Computed values

With band alignment in G0W0 (on r2SCAN's bands), we obtain for lanthanum stannate pyrochlore(110) an E_vac − E_CBM (G0W0, most stable face) of 2.24 eV. With G0W0@r2SCAN, with the vacuum from r2SCAN, we obtain for CaHgO₂(011̄2) (space group R3̄m) an E_vac − E_CBM (G0W0, most stable face) of 2.32 eV and an E_vac − E_VBM (G0W0, lowest-energy surface) of 6.76 eV. Calculations on BaSr₂O₃(101̄2) (space group P3̄m1) with band alignment in G0W0 (on r2SCAN's bands) yield an E_vac − E_CBM (G0W0, most stable face) of 0.31 eV. Calculations on brownmillerite-type C2A(110) with G0W0@r2SCAN, with the vacuum from r2SCAN (remark: about 2.1 eV more on a face of like energy) yield an E_vac − E_CBM (G0W0, most stable face) of -0.64 eV and an E_vac − E_VBM (G0W0, lowest-energy surface) of 5.76 eV. Calculations on YSc₃O₆(111) (space group Ia3̄) with G0W0@r2SCAN, with the vacuum from r2SCAN yield an E_vac − E_CBM (G0W0, most stable face) of 1.36 eV and an E_vac − E_VBM (G0W0, lowest-energy surface) of 7.60 eV. Calculations on lutetium orthoaluminate(100) (space group Pnma) with G0W0@r2SCAN, with the vacuum from r2SCAN (remark: about 0.6 eV less on a face of like energy) yield an E_vac − E_CBM (G0W0, most stable face) of -0.15 eV and an E_vac − E_VBM (G0W0, lowest-energy surface) of 8.60 eV. With G0W0@r2SCAN, with the vacuum from r2SCAN, we obtain for the (100) surface of Nd2GeO5 (space group P21/c) (remark: about 0.6 eV more on a face of like energy; 4f levels left out) an E_vac − E_CBM (G0W0, most stable face) of 0.93 eV and an E_vac − E_VBM (G0W0, lowest-energy surface) of 7.33 eV. With G0W0@r2SCAN, with the vacuum from r2SCAN, we obtain for SrCa₃Mg₄Si₈O₂₄(011) (space group P2) an E_vac − E_CBM (G0W0, most stable face) of 1.08 eV and an E_vac − E_VBM (G0W0, lowest-energy surface) of 9.55 eV.